Simulation summary

SrCaSSe (R3m)
functional: HSE06
calculated minimum vertical band gap: 3.887 eV